Compound	Space group	System	Method	Remark	Result
indium zinc oxide (amorphous, 5 In per 1 Zn)	-	O atom (bonded to 4 In; 3.57 Å from the defect) at interstitial H (charge -1; as H on metal; nearest metals In at 1.9 Å, In at 2.3 Å, Zn at 2.6 Å, Zn at 2.9 Å and In at 3.2 Å)	r2SCAN	such values missed their lab check; a learned potential made the glass; usually not the lowest form at this charge	NQCC C_Q for ¹⁷O -2.36 MHz; EFG asymmetry parameter η 0.74
gaseous SCl3⁺	-	singlet, cation of: sulfur trichloride	ωB97X-D3(BJ)	-	harmonic normal-mode frequency no. 1 of 6 counted from the lowest 212 1/cm; harmonic normal-mode frequency no. 2 of 6 counted from the lowest 212 1/cm; harmonic normal-mode frequency no. 3 of 6 counted from the lowest 289 1/cm; harmonic normal-mode frequency no. 4 of 6 counted from the lowest 559 1/cm; harmonic normal-mode frequency no. 5 of 6 counted from the lowest 591 1/cm; harmonic normal-mode frequency no. 6 of 6 counted from the lowest 592 1/cm
amorphous In-Ga-Zn oxide (In:Ga:Zn = 4:2:3)	-	O atom (of a hydroxyl; neighbours Zn at 2.09 Å (which has 5 O), In at 2.18 Å (6 O), In at 2.34 Å (6 O); H at 0.994 Å; 0.99 Å from the defect) at interstitial H (charge +1; as a hydroxyl; nearest metals Zn at 2.3 Å, In at 2.6 Å, In at 2.6 Å, Zn at 2.6 Å and In at 3.0 Å)	LAK ΔSCF on r2SCAN geometries	a learned potential made the glass; the structure isn't a minimum in HSE06; includes a lasting rearrangement of the glass; without the cell's charged background, about 0.2 eV higher per unit of positive charge	oxygen 1s core-level binding energy minus its mean value in the film without defects 1.06 eV
Si2N2O with an amorphous structure	-	one He atom, one amorphous cell, at its Si7N6O1 ring bottleneck, nearest atom 1.91 Å from the center in the gas-free matrix, minimum penetrant–matrix distance He–O 2.04 Å	PBE0-D3(BJ) on r2SCAN+rVV10 geometries	not checked against measurements; a learned potential made the glass	bottleneck energy of the easiest permeation path through the glass, relative to the permeant in vacuum 0.88 eV; migration energy E_m (deepest site to the peak of the lowest-barrier path across the glass) 0.81 eV
clean (0001) surface of ruthenium	-	reaction Ru(tmm)(CO)3 → C7H5O3Ru* + H* (by C-H scission; Ru(tmm)(CO)3 = tricarbonyl(trimethylenemethane)ruthenium) at a full inhibitor layer of 1-hexyne (bound by BuCCH → C6H9* + ½ H2; 6.3 per nm²), surface cell area 1.57 nm², p = 10 Pa	transition-state theory on optB88-vdW//r2SCAN+rVV10	not checked against measurements; a structure isn't fully relaxed; from a constrained structure, not a true saddle; the final products' energy is unknown; with estimated vibrations	log10 of the net rate per site in s⁻¹ at 150 °C, ignoring competing reactions -88.4; log10 of the net rate per site in s⁻¹ at 250 °C, ignoring competing reactions -71.8; log10 of the net rate per site in s⁻¹ at 350 °C, ignoring competing reactions -60.4
2L MoS2 (R-type, midpoint of the AbA BcB → AbA CaC path)	-	2 GPa out-of-plane compression, bottom-to-top site notation, anions capitalized	LDA	not checked against measurements	enthalpy relative to AbA BcB stacking 33.86 meV per unit cell; d_int (distance between the layers' facing atomic planes) 2.836 Å
O at the fcc Cu Σ17(410)[001] symmetric tilt grain boundary	-	lowest-energy interstitial site, one solute atom per 0.79 nm²	r2SCAN	this method missed its lab check	ΔE_seg from a bulk Cu interstitial site (negative = attractive) -1.31 eV
amorphous InGaZnO4	-	In atom (neighbours O at 2.06, 2.09, 2.13, 2.18 and 2.27 Å; nearest metal Ga at 2.95 Å; 5.28 Å from the defect) at an O vacancy holding one H (charge 0; as H on metal; the missing O was bonded to 2 In and 1 Zn; nearest metals In at 1.9 Å, In at 2.2 Å, Zn at 2.4 Å, Ga at 3.4 Å and Ga at 3.6 Å)	HSE06 on r2SCAN geometries	a learned potential made the glass; it may ionize in a larger cell; this form is never the stable one in HSE06	s-like net spin within the atom's PAW radius 0.003 electrons; α minus β p-electron population in the atom's PAW sphere 0.001 electrons; n_d↑ − n_d↓ in the atom's PAW sphere 0.000 electrons
gas-phase negative ion formation via e⁻ + Zn(SiCl3)Cl → Zn(SiCl3)⁻ + Cl	-	-	PBE0-D3(BJ)//ωB97X-D3(BJ)	not checked against measurements	thermodynamic threshold (T = 0 K) 2.07 eV
polar Pca2₁ phase of Hf0.5Zr0.5O2 with 6.25 cat.% Ti	-	on a (111) polar-phase template at +2% epitaxial strain, in its own energetically favored orientation, one Hf15Zr15Ti2O64 quasirandom configuration	r2SCAN+rVV10	-	average Bader charge per Ti atom 2.36 e; average Bader charge per Hf atom 2.73 e; average Bader charge per Zr atom 2.69 e; average Bader charge per O atom -1.35 e
F-decorated (001) Σ5 twist GB in BCC Mo	-	interstitial, 2.01 solute atoms/nm²	PBEsol + Landauer transport	the same calculation in r2SCAN missed its lab check on pure metals' clean boundaries; may not be converged	increase in resistance-area product over the clean boundary 0.24 fΩ m²; specific resistance 1.31 fΩ m²; R̄ 62.5 %; Landauer G/A 0.4775 ×10¹⁵ S/m²
P21/c-phase Hf0.75Zr0.25O2 with an uncompensated oxygen-vacancy concentration of 3.12% of oxygen sites	-	stress-free, Hf24Zr8O62 SQS supercell, one configuration	r2SCAN+rVV10	-	average Bader charge per Hf atom 2.71 e; average Bader charge per Zr atom 2.39 e; average Bader charge per O atom -1.36 e
(101)-oriented alpha-cristobalite SiO2 with 4.9 Q3 Si-OH surface sites per nm²	-	band of the N-N stretch of NH2 bonded to Hf and N (mixed with the wag of NH2 bonded to Hf and N; one mode per cell) at the reacting site after the step O-HfCl3* + N2H4 → O-HfCl2(NHNH2)* + HCl (earlier: HfCl4 binds at O-H and loses Cl as HCl), cell area 1.6 nm²	PBEsol	not checked against measurements; the product may have lower forms; rough, from few k-points	absolute IR intensity A per cell (E ∥ surface, both directions summed) 25 km/mol
Al–W pair (neutral atoms, isolated)	-	lowest-lying state found, central collision (b = 0), energy in the centre-of-mass frame	scalar-relativistic PBE0	not checked against measurements	r_min(E = 300 eV) 0.782 Å; r_min(E = 1000 eV) 0.552 Å; r_min(E = 3000 eV) 0.3837 Å
periodic bulk crystal of ZrF4	C2/c	etch reaction ZrF4(s) + HBr(g) → ZrF3Br(g) + HF(g)	rev-vdW-DF2//r2SCAN+rVV10	only r2SCAN+rVV10 has a lab check's verdict	ΔE_overall per atom removed 2.12 eV
gas-phase reaction Hf(MeCp)2(CH3)2 + Si(NH2)4 → Hf(NHSi(NH2)3)(MeCp)2(CH3) + CH4	-	second reactant: a molecular model of an amino group; surface modeled: silicon nitride	ωB97X-D3(BJ)	-	interatomic distance R(Hf-N) of the newly created bond in the first product 2.07 Å; first-product Mayer bond order for the newly created Hf–N bond 1.06; net atomic charge of Hf in the first product by Hirshfeld partitioning 0.55 e; r_H–C (new bond in product 2) 1.10 Å; BO_Mayer(H–C) of the new bond in product 2 1.00